With ωB97M-V/SMD//B3LYP-D4, we obtain for the first TS of aqueous HO₂⁻-mediated Si-Ge bond oxidation in the SiGe model cluster Si(OH)₃-Ge(SiH₃)₃ (3 further explicit waters, etchant at 1 mol/L, multistep oxidation; at this point: Si-O forms) a Wiberg bond order between the central Si and the leaving Ge of 0.82, a central Si atomic charge (IAO) of 1.60 e, a charge of the departing Ge atom in the intrinsic atomic orbital basis of -0.38 e and a Wiberg bond order of the Si–O bond being formed of 0.17.

Calculations on (CH₃)₂NNH₂* → CH₃N(CH₂)NH₂* + H* on Cp-precovered Rh(111) (1.9 Cp/nm²) (1.57 nm² cell) with rev-vdW-DF2 (remark: this method missed its lab check on clean surfaces' barriers) yield an ETS − EIS, with the adsorbed reactant as initial state of 0.72 eV.

With harmonic transition-state theory on optB88-vdW//rev-vdW-DF2, we obtain for the step HfBr₄* + SiH₃* → HfBr₃* + SiH₃Br* on the Si-terminated (210) facet of HfSi (axes b < c < a) (remark: the same calculation in rev-vdW-DF2 missed its lab check on barriers; close to its periodic image, so may depend on the cell's size; a lower minimum lies just before the saddle) a log10 of the forward rate constant in site⁻¹ s⁻¹ at 200 °C and unit coverages of -1.3, a log10 of the forward rate constant in site⁻¹ s⁻¹ at 300 °C and unit coverages of 1.3 and a log10 of the forward rate constant in site⁻¹ s⁻¹ at 400 °C and unit coverages of 3.0.

Calculations on InAlP₂ (P-4m2) at a substitutional Cd doping level of 1.4×10²¹/cm³ (12.5% of In positions) (ordered alloy, periodic array of neutral dopants, at the undoped r2SCAN lattice, no spin-orbit coupling) with HSE06 on r²SCAN geometries (remark: not checked against measurements) yield a VBM position above EF in the charged, jellium-compensated undoped cell with the same hole count of 0.317 eV.

Calculations on In migration along the Ti-terminated Rh(111)/TiN(111) coincidence interface (matched at 16:13 surface cells, rotated by 13.9°, TiN strained by -0.4% and -0.4%) with RPBE (remark: the same calculation in r2SCAN missed its lab check; an idealized interface; metastable, as the host can rebuild around the defect) yield a total activation energy for diffusion along [-101] of 2.92 eV, a total activation energy for diffusion along [1-21] of 2.92 eV, a change in diffusion activation energy from bulk to boundary (direction of lowest activation energy) of -0.25 eV and an activation enthalpy of s·δ·Dgb relative to volume diffusion, lowest-energy direction of -0.52 eV.

With r²SCAN+rVV10, we obtain for a loss peak (mostly the O-H stretch of hydrogen-bonded OH bonded to two Zn) in the infrared difference spectrum (after less before, reacting groups only, field normal to the surface, 20 cm-1 line width) of the step O-H* + O-AlMe2* → (O)2AlMe* + CH4 (earlier: AlMe3 monomer binds at O-H and loses Me as CH4) on InGaZnO₄ (amorphous, surface OH: 6.9 nm⁻²) (1.2 nm² cell) (remark: such values missed their lab check in r2SCAN+rVV10; one small patch, and a learned potential made the glass; noisy force constants; the product may have lower forms) a band position (harmonic approximation) of 3581 cm⁻¹.

With HISS, we obtain for interstitial H near the interface of amorphous Al2O3 on SnO(001) (4.9 Å into the amorphous Al2O3 from interface 2, bonded to 1 O at charge +1, bonded to 2 Al at charge -1, Fermi level at the VBM of SnO, against H2 molecules) (remark: one site in one model; its depth differs with its charge; not checked against measurements) a defect formation energy in charge state -1 of 1.44 eV.

With LAK on r²SCAN geometries, we obtain for ZnO:As (P63mc, [As] = 1.2×10²¹ cm⁻³, 2.78% of Zn sites) (periodic array of neutral dopants, at the undoped r2SCAN lattice, site symmetry m, no spin-orbit coupling) (remark: the same calculation in HSE06 missed its lab check; another form is close in energy, and other methods may prefer it) a m*_opt ∥ c (undoped host, rigid bands, same n) of 0.458 m_e and a Drude effective mass transverse to the c axis of the dopant-free host with the same number of electrons in rigid bands of 0.475 m_e.

With LDA on r²SCAN+rVV10 geometries, we obtain for a free-standing (100) slab of polar orthorhombic (Pca21) HfO₂ with 6 cation layers (polar axis c, 1×2 cell, bare, doped with 1 Ta for Hf and 1 N for O per 51 Å² cell, dopants in the middle layers) (remark: not checked against measurements; the doped film is only metastable) a solution energy, taking up monoclinic TaON and giving off monoclinic HfO₂ of 0.682 eV per Ta and a doping-induced change in vacuum-level offset (absolute value) of 0.04 eV.

With optB86b-vdW on r²SCAN geometries, we obtain for Cr migration by the vacancy mechanism in RhSi (Pnma) (on Rh's site, paired with a vacancy of Rh, axes b < a < c) (remark: not checked against measurements; an upper bound; activation energies built on it missed their lab check) an energy barrier for migration parallel to [010] of 2.78 eV, an upper bound on the migration barrier within the (001) plane of 2.94 eV, an Em (3D), upper bound of 3.31 eV and a highest saddle-point energy for solute jumps, relative to the most stable solute–vacancy pair of 2.20 eV.

Calculations on an N atom (in C6H18N3Ta; bonded to 2 C and Ta; one of 3 alike) of the adsorbed product of the step O-Ta(NMe2)4* + H → O-Ta(NMe2)3* + HNMe2 (earlier: Ta(NMe2)5 binds at O-H and loses NMe2 as HNMe2) on α-cristobalite SiO₂(101) surface with 4.9 single silanol groups per nm² (coverage 0.61 per nm²) with r²SCAN ΔSCF on r²SCAN+rVV10 geometries (remark: not checked against measurements; the product may have lower forms) yield a N 1s BE shift, ref. N bonded to 2 C and Ta in gaseous Ta(NMe2)5, averaged over 5 such atoms of 0.84 eV, a N 1s ΔEi, initial-state part, relative to N bonded to 2 C and Ta in gaseous Ta(NMe2)5, averaged over 5 such atoms of 1.22 eV and a screening part of the nitrogen 1s chemical shift, ref. N bound to 2 C and Ta in gaseous PDMAT, averaged over 5 such atoms of -0.38 eV.

Calculations on a C atom (bonded to 3 H and O) of intact adsorbed MeOH on bare zinc-blende ZnS(110) (coverage 0.82 per nm²) with r²SCAN ΔSCF on r²SCAN+rVV10 geometries (remark: its lab check passed, but had no case like this) yield a C 1s core-level binding energy (CLBE, from the surface's pre-adsorption vacuum level, aligned to one measured peak) of 292.08 eV.

Calculations on a single Fe adatom on Mo(211) with transition-state theory on RPBE with r²SCAN+rVV10's prefactor (remark: the same calculation in r2SCAN+rVV10 missed its lab check on barriers) yield a hop frequency per pathway in the easiest direction at 25 °C of 150000 s⁻¹, a hop frequency per pathway in the easiest direction at 100 °C of 4.4e+06 s⁻¹, a hop frequency per pathway in the easiest direction at 250 °C of 2.1e+08 s⁻¹ and a hop frequency per pathway in the easiest direction at 400 °C of 1.8e+09 s⁻¹.

With r²SCAN ΔSCF on r²SCAN+rVV10 geometries, we obtain for an N atom (in C8H24N4Ta; bonded to 2 C and Ta, and to Hf of the surface; one of 2 alike) of the adsorbed product of the step Ta(NMe2)5 → Ta(NMe2)4* + NMe2* on clean (-111) face of HfO₂ in the monoclinic phase (coverage 0.76 per nm²) (remark: not checked against measurements; the product may have lower forms) a N 1s BE shift, ref. N bonded to 2 C and Ta in gaseous Ta(NMe2)5, averaged over 5 such atoms of 0.59 eV, a N 1s ΔEi, initial-state part, relative to N bonded to 2 C and Ta in gaseous Ta(NMe2)5, averaged over 5 such atoms of 1.51 eV and a screening part of the nitrogen 1s chemical shift, ref. N bound to 2 C and Ta in gaseous PDMAT, averaged over 5 such atoms of -0.92 eV.

With HSE, we obtain for a Ga vacancy with added 3 H near the interface of amorphous Al2O3 on amorphous InGaZnO4 (2.2 Å into the amorphous InGaZnO4 from interface 1) (remark: one site in one model; an unsure charge correction; the passivant doesn't stay bonded at the defect; the defect moves or rebonds away from this site; its depth differs with its charge; includes a wider rearrangement of the stack; not checked against measurements) a binding energy (positive if bound) relative to 3 separate atoms of interstitial H 4.7 Å into the amorphous InGaZnO₄, Fermi level at the CBM of amorphous InGaZnO₄ of 1.29 eV.

Calculations on the aqueous cleavage of the Hf-O bond of Hf(OH)₃-OY(OH)₂(H₂O) (a cluster model of doped or mixed HfO₂) by HCl (3 further explicit waters, etchant at 1 mol/L, its parts already together, a path on which the metal first binds the new group) with ωB97M-V/C-PCM//B3LYP-D4 (remark: this method missed its lab check; the change with temperature is unreliable; the metal has fewer neighbors than in many solids, so may react far more easily than its film; the metal may hold too few waters; ωB97M-V's barriers on metals are below measured ones; forms with a further bridge, which can be much lower, were left out) yield a per-bond log10 TST rate (rate in s⁻¹) for 1 M preassociated etchant at T = 80 °C of 4.9.

With HSE06 on r²SCAN geometries, we obtain for an In atom (neighbours O at 2.12, 2.12, 2.15 and 2.23 Å; H at 2.29 Å; nearest metal Ga at 3.10 Å; 2.07 Å from the defect) with the most spin in its sphere at an O vacancy holding one H (charge 0; as H on metal; the missing O was bonded to 2 In and 1 Ga; nearest metals Ga at 2.0 Å, In at 2.1 Å, In at 2.2 Å, In at 3.2 Å and Zn at 3.3 Å) in amorphous InGaZnO_x (In/Ga/Zn molar ratio 1/2/1) (remark: not checked against measurements; a learned potential made the glass; it may ionize in a larger cell; this method's Ga and In couplings were 30 to 70% too small in two measured radicals; the isotropic part lacks core polarization; this form is never the stable one in HSE06) a ¹¹⁵In isotropic hyperfine coupling constant of 3993 MHz, a weakest principal hyperfine coupling to the indium-115 nucleus of 3933 MHz, a ¹¹⁵In hyperfine coupling tensor principal component (intermediate in magnitude) of 3938 MHz and a ¹¹⁵In HFCC (largest-magnitude principal component) of 4107 MHz.

Calculations on a Ga atom (with a share of the trapped electrons; neighbours O at 1.87, 1.89 and 1.90 Å; nearest metal Ga at 2.63 Å; 1.45 Å from the defect) at an O vacancy (charge 0; the missing O was bonded to 3 Ga; nearest metals Ga at 1.4 Å, Ga at 1.6 Å, Ga at 2.0 Å, Zn at 3.4 Å and Ga at 3.5 Å) in amorphous gallium-zinc oxide (2:1 Ga:Zn) with HSE06 ΔSCF on r²SCAN geometries (remark: not checked against measurements; a learned potential made the glass) yield a Ga 2p chemical shift in binding energy, referenced to the average of all Ga sites in the defect-free film of -0.51 eV.

Calculations on beryllium-doped HfO₂, antipolar orthorhombic phase (Pbca), 3.12% of cation sites doped, 1.56% of oxygen sites vacant as compensation (clamped to the polar phase's (111) plane at -2% biaxial strain, in its own lowest orientation, one quasi-random Hf31BeO63 cell) with HSE06 on r²SCAN+rVV10 geometries (remark: not checked against measurements) yield a highest occupied level relative to that of the polar Pca2_1 film, aligned at the anions of -0.05 eV and a CBM position referenced to the CBM of the polar Pca21 film, using anion alignment of -0.15 eV.

With HSE, we obtain for Al-site Mo in 2H-aluminum nitride (charge -1, spin 2, about C1 symmetry, nucleus: Al with 4 N at 1.82 to 1.91 Å, 3.11 Å from the atom with the most spin) an e²qQ/h of ²⁷Al of -5.01 MHz, a quadrupole asymmetry parameter of 0.22, an integrated spin magnetization in the atom's Voronoi volume of 0.050 electrons, an atomic s spin population ρs (PAW sphere) of 0.003 electrons, a p-orbital spin population in the atom's PAW sphere of 0.007 electrons and a Nd↑ − Nd↓ in the atom's PAW sphere of 0.008 electrons.

Calculations on polar orthorhombic Hf₀.₅Zr₀.₅O₂ doped with 6.25% La (cation-site basis) with both compensating (1.56%) and uncompensated (1.56%) vacancies on the O sites (stress-free, one quasi-random Hf15Zr15La2O62 cell, uniform polarization reversal through the tetragonal structure) with HSE06 on r²SCAN+rVV10 geometries (remark: an electronic state is unsure) yield a calculated Eg (at the transition state) of 1.25 eV.

With r²SCAN+rVV10, we obtain for wurtzite AlN with Y on 8.33% of the cation sites ((0001) film at +1% biaxial strain, one quasi-random Al44Y4N48 cell, lowest unconstrained path found for polarization reversal in 48 formula units) (remark: not checked against measurements) an energy barrier for polarization reversal of 68.6 meV per formula unit.

With HSE06 ΔSCF, we obtain for an O atom (bonded to 2 Si at 1.65 Å with an angle of 127°; 2.5 Å from the defect's centre; 1.4 Å into the Si0.5Ge0.5 from the interface) at interstitial H (charge 0; spin moment 1 μB; 0.6 Å into the amorphous SiO2 from the interface) in a stack of SiO₂/Si₀.₅Ge₀.₅(001) stack with the Si₀.₅Ge₀.₅ coherently strained to silicon (remark: atoms' shifts narrowly missed their lab check; one small model of the interface; the alloy is an ordered stand-in; the mean of any spin-split line; includes a wider rearrangement of the stack) a XPS binding-energy shift of O 1s from the same atom's defect-free value of 0.28 eV.

Calculations on Na impurity in Nb₂N (diniobium nitride) (P-31m) (rich limits set by the pure elements or spontaneous vacancies, ignoring other compounds) with PBEsol on r²SCAN geometries (remark: not checked against measurements) yield a Q_int (equilibrium, Nb-rich, from the most stable site) of 5.54 eV and a Q_int (equilibrium, N-rich, from the most stable site) of 7.14 eV.

Calculations on an O atom (bonded to 2 Ga and 1 Zn; 3.31 Å from the defect) at an O vacancy (charge 0; the missing O was bonded to 3 Ga; nearest metals Ga at 1.5 Å, Ga at 1.5 Å, Ga at 2.4 Å, Ga at 2.9 Å and Ga at 3.3 Å) in amorphous Ga-Zn oxide (Ga:Zn = 5:1) with LAK on r²SCAN geometries (remark: such values missed their lab check; a learned potential made the glass) yield a ¹⁷O C_Q of 4.49 MHz.

Calculations on a threefold-coordinated As bonded to two N and one O, in place of a Si dangling bond, near the Si₄O₅N₂/Si(001) interface (1.9 Å into the amorphous Si4O5N2 from interface 1) with HSE (remark: one site in one model) yield a M_tot (spin) for charge state -1 of 1 Bohr magnetons, a minimum bond length at the As atom (As–N bond), charge state -1 of 1.929 Å, an IAO-based partial atomic charge on As at total charge -1 of 0.73 e and a highest Hirshfeld atomic spin density, on As, q = -1 of 0.60 Bohr magnetons.

With transition-state theory on ωB97M-V//r²SCAN+rVV10 with a CCSD(T) cluster correction, we obtain for the etch step (*Ge)SiF3 + HF(g) + H2O(g) → *GeH + H2O(g) + SiF4(g) (HF breaking the last Si-Ge back bond, with H2O as the proton's relay; once the site has reacted with 2 HF) on Si₀.₅Ge₀.₅(100)-2×1 capped with one H per dimer atom (at a site where one Si atom starts bonded to F at 1.58, F at 1.59, F at 1.59, Ge at 2.37 Å, 1.22 nm² cell) (remark: r2SCAN+rVV10 missed its lab check on barriers; a lower path may exist; one random arrangement of the alloy) a log10 of the surface reaction rate constant in s⁻¹ at 25 °C, from the adsorbed state of -12.0, a log10 of the surface reaction rate constant in s⁻¹ at 250 °C, from the adsorbed state of -2.3 and a log10 of the surface reaction rate constant in s⁻¹ at 600 °C, from the adsorbed state of 2.8.

With r²SCAN, we obtain for a complex of a H interstitial and W-site Mo in 2H-tungsten disulphide (P6₃/mmc) (2H polytype, at the measured lattice, charge -1, Cs symmetry, local vibrational mode: the 3rd highest of 4, a bend or wag of H across its bond to S) a fraction of the mode's kinetic energy localized on the defect's H atom of 0.97, a fraction of the mode's kinetic energy on one S atom 1.45 Å from the defect H atom of 0.02 and a vibration angle of the defect's H atom with respect to the c-axis of 88 deg.

Calculations on initially unpassivated, dimerized germanium (100) in the buckled p(2×2) structure, after adsorbing 9.4 iodine atoms per nm² (1.28 nm² cell) with RPBE//r²SCAN+rVV10 (remark: a rebuilt layer, which a real surface needn't reach; r2SCAN+rVV10 missed its lab check on level shifts) yield a vacuum-level shift ΔE_vac from the unmodified surface, with the slab-interior potential as reference of 1.02 eV.

Calculations on the polar Pca2₁ phase of Hf₀.₅Zr₀.₅O₂ with 6.25 cat.% Al and 6.25 cat.% Ta ((001) film at -2% biaxial strain, one quasi-random Hf14Zr14Al2Ta2O64 cell, uniform polarization reversal with oxygen crossing the cation planes, through Pbcm) with HSE06 on r²SCAN+rVV10 geometries yield a calculated Eg (at the transition state) of 5.08 eV.

With rev-vdW-DF2//r²SCAN+rVV10, we obtain for the reaction OH* → O* + H* (decomposition of an adsorbed fragment; the group's H moves to a surface N atom that is three or more bonds from its site, and its O atom bonds to a surface In atom that is two bonds from its site) at two bonded surface atoms (In-OH and N-H) on InN (10-10) surface, otherwise clean (1.61 nm² cell) (remark: r2SCAN+rVV10 missed its lab check on barriers) a ΔE‡ of 0.88 eV and a reverse barrier of 0.68 eV.

With PBEsol with a finer k-mesh on r²SCAN+rVV10 geometries, we obtain for a short-circuited MoSi₂(110)/wurtzite AlN(0001)/MoSi₂(110) capacitor (8 cation planes thick, tetragonal MoSi2 strained to fit the film, abrupt single-domain model, polarized from bottom to top, with one N vacancy in the outermost layer at the bottom interface, one per 75 Å², neutral cell) (remark: not checked against measurements; an electrode reconstructed) a VFE (uncorrected, relative to N₂ at 0 K) of 3.23 eV.